DFT results

HSE predicts that Ca on Ga's site in beta-Ga2O3 (C2/m) (octahedral Ga site, charge -1) has a nearest-neighbor Ca–O distance of 2.16 Å, a bond-stretching force constant k between Ca and its nearest O neighbor of 7.0 eV/Å², a distance from Ca to each of its 2nd to 3rd closest O neighbors of 2.19 Å, a radial force constant k_r between Ca and each of the 2nd to 3rd closest neighbouring O atoms of 6.1 eV/Å², a separation between calcium and its 4th closest neighboring oxygen atom of 2.27 Å and a bond-stretching force constant k between Ca and its 4th closest O atom of 4.0 eV/Å².
transition-state theory on optB88-vdW//r2SCAN+rVV10 gives bis(ethylcyclopentadienyl)ruthenium adsorbed on a full inhibitor layer of CF3COOH (bound by CF3COOH → C2O2F3* + ½ H2; 5.6 per nm²) on bare TiN(100) (1.78 nm² cell) (remark: not checked against measurements; with estimated vibrations) an activation energy for molecular desorption from the Arrhenius equation at 250 °C of 0.91 eV, a lg(k_des/s⁻¹), molecular desorption, T = 150 °C of 7.3, a lg(k_des/s⁻¹), molecular desorption, T = 250 °C of 9.4 and a lg(k_des/s⁻¹), molecular desorption, T = 350 °C of 10.8.
HSE06 on r2SCAN geometries predicts that an O atom (neighbours Ga at 1.80 Å (which has 4 O), Ga at 1.98 Å (5 O), In at 2.16 Å (4 O); 3.56 Å from the defect) at an O vacancy (charge +1; the missing O was bonded to 1 In, 1 Ga and 1 Zn; nearest metals Ga at 1.7 Å, Zn at 2.0 Å, In at 2.1 Å, In at 3.2 Å and Zn at 3.5 Å) in amorphous In-Ga-Zn oxide (In:Ga:Zn = 2:3:1) (remark: a learned potential made the glass; this form is never the stable one in HSE06) has a s-orbital spin population in the atom's PAW sphere of 0.004 electrons and a p contribution to the atom's net spin in its projector augmented-wave (PAW) sphere of 0.046 electrons.
LAK ΔSCF on r2SCAN geometries predicts that a Zn atom (neighbours O at 1.95, 2.02, 2.03, 2.10 and 2.33 Å; nearest metal Ga at 2.80 Å) in amorphous In-Ga-Zn oxide (In:Ga:Zn = 1:4:1) (defect-free, quenched sample 2) (remark: not checked against measurements; a learned potential made the glass) has a Zn 2p binding energy relative to the average for zinc in the defect-free film of 0.11 eV.
r²SCAN gives Re at the Σ19 (116)[1-10] symmetric tilt grain boundary in bcc Mo (substituting for Mo 2.6 Å from the boundary plane, one solute atom per 0.61 nm²) (remark: this method missed its lab check) an impurity segregation energy with respect to the substitutional position in bulk Mo (negative = attractive) of -0.16 eV.
r2SCAN+rVV10//rev-vdW-DF2 predicts that the reaction CH* → C* + H* on Rh(111) precovered with 6.0 I per nm² (1.01 nm² cell) (remark: the same calculation in rev-vdW-DF2 missed its lab check on clean surfaces' barriers; the slab's lower magnetic state isn't used) has an activation barrier relative to the adsorbed reactant of 1.38 eV, a transition-state energy relative to the separately adsorbed products of 0.75 eV and a transition-state energy relative to that on the clean surface, both referenced to the gas phase of 0.96 eV.
HSE gives the Co interstitial in wurtzite zinc monoxide (P6_3mc) (each chemical potential set to the energy per atom of the pure element) (remark: a lower state may be missing; a hybrid suits this metal reservoir poorly; not checked against measurements) a defect formation energy with E_F halfway between the VBM and CBM of 0.73 eV, a most stable charge state with the Fermi level at midgap of 2 e, a defect formation energy at the valence band maximum (q = +2) of -1.82 eV and a defect formation energy at the valence band maximum (q = +1) of 0.54 eV.
LAK on r2SCAN geometries gives an O atom (neighbours Zn at 2.06 Å (which has 3 O), Zn at 2.08 Å (4 O), Zn at 2.09 Å (5 O), In at 2.14 Å (5 O); 2.6 Å from the defect) at an O vacancy holding one H (charge +1; as H on metal; the missing O was bonded to 1 In and 3 Zn; nearest metals Zn at 2.0 Å, Zn at 2.0 Å, In at 2.4 Å, Zn at 2.4 Å and Zn at 3.2 Å) in a-In-Zn-O (cation ratio In:Zn = 1:3) (remark: such values missed their lab check; a learned potential made the glass) a ¹⁷O QCC (C_Q) of 4.79 MHz and an EFG asymmetry parameter η of 0.54.
rev-vdW-DF2 gives W(OH) adsorbed on W(110) a minimum W-W bond length between adsorbate and surface of 2.51 Å, an intra-adsorbate W–O bond length of 1.91 Å and an intra-adsorbate O–H bond length of 0.97 Å.
PBE0-D3(BJ)//ωB97X-D3(BJ) predicts that dissociative ionization of gaseous GeFI3 into GeFI2 + I⁺ + 2 e⁻ by electron impact (remark: not checked against measurements) has a 0 K thermochemical limit for the reaction of 12.76 eV.
r2SCAN+rVV10 predicts that MgCp2 adsorbed on hydroxylated monoclinic HfO2(-111), with 2.3 terminal OH and 2.3 bridging OH per nm² (adsorbed without dissociation, 0.76/nm²) (remark: partly dissociated, with a bond stretched by over 18%) has a surface deformation energy of 0.91 eV, a deformation energy of the adsorbate of 2.16 eV, an adsorbate-slab interaction energy, excluding deformation energies of -4.84 eV and a non-local dispersion part of the adsorption energy of -0.74 eV.
ωB97X-D3(BJ) predicts that gaseous Ba(OH)2 (name: dihydroxobarium) has a r(Ba-O) (center to ligand) of 2.273 Å and an angle O-Ba-O of 128 deg.
RPBE//r2SCAN+rVV10 gives the reaction 1/2 Cl2(g) → Cl(surface) on initially clean Al(110) after adsorption of 8.9 Cl atoms per nm² (lateral cell area of 0.90 nm²) (remark: r2SCAN+rVV10 missed its lab check; a rebuilt layer, which a real surface needn't reach) a mean ΔE_rxn from zero up to this coverage of -2.01 eV and an interval-averaged reaction energy (coverage from 6.7/nm² to the current coverage) of -2.02 eV.
r2SCAN+rVV10 gives the etch step (*Ge)2(*GeH)GeH + HCl(g) → (*Ge)2GeHCl + *GeH2 (HCl breaking the Ge-Ge dimer bond) on germanium (100) surface in the 2×1 reconstruction with one hydrogen atom at each end of every dimer (periodic slab with a lateral area of 1.28 nm²) (remark: its k-points omit Γ, so the gap may be too wide) an E_HOMO − E_vac of the slab before reaction of -4.92 eV and a vacuum-aligned LUMO level of the starting slab of -3.54 eV.
ωB97X-D3(BJ) predicts that gaseous RhCl(OH)⁻ (triplet, anion of: chloro(hydroxo)rhodium) has a harmonic wave number ν̃ of vibration 1 of 6 in order of increasing energy of 111 1/cm, a harmonic wave number ν̃ of vibration 2 of 6 in order of increasing energy of 119 1/cm, a harmonic wave number ν̃ of vibration 3 of 6 in order of increasing energy of 288 1/cm, a harmonic wave number ν̃ of vibration 4 of 6 in order of increasing energy of 498 1/cm, a harmonic wave number ν̃ of vibration 5 of 6 in order of increasing energy of 612 1/cm and a harmonic wave number ν̃ of vibration 6 of 6 in order of increasing energy of 3916 1/cm.
r2SCAN+rVV10 predicts that a w-AlN(0001) capacitor (Cr(110) electrodes, shorted, V = 0) (8 cation layers thick, bcc Cr strained to match the film, abrupt interfaces, single domain) (remark: not checked against measurements) has an out-of-plane electric field E_z inside the film (negative if antiparallel to P) of 4.7 MV/cm.